| Crystal | Method | r(Mo–H) for the bond formed in the first product [Å] | Mayer's bond order for the new molybdenum-hydrogen bond in the first-listed product | Hirshfeld stockholder charge on the first product's molybdenum atom [e] | Distance between the newly bonded Al and C atoms in the second product [Å] | Mayer's bond order for the new aluminum-carbon bond in the second-listed product | q(Al) (Hirshfeld, second product) [e] |
|---|---|---|---|---|---|---|---|
| gas-phase reaction of CpMo(CO)2(allyl) with AlH(CH₃)₂ to give CpMo(CO)2H and Al(CH₂CHCH₂)(CH₃)₂ | ωB97X-D3(BJ) | 1.67 | 0.80 | 0.36 | 2.00 | 1.48 | 0.49 |